r2SCAN+rVV10 predicts that the reaction Ti-O + CH3OH → Ti-OCH3 + H-O of one molecule with one Ti-O bond in glassy TiO2 (in the product state for one representative 1.96 Å Ti–O bond, attacked Ti initially coordinated by 6 O, leaving O by 3 Ti at 99° and 102° to that bond) (remark: a learned potential made the glass; other bonds change too; the attacked bond doesn't fully break) has a Ti–O distance (attacked atom to leaving atom) of 2.26 Å, a Ti···O separation of the attacked centre and the guest molecule's O of 2.08 Å, a separation between the incoming molecule's O and the transferred H of 3.52 Å and an internuclear distance r from the migrating H to the leaving-group O of 1.01 Å.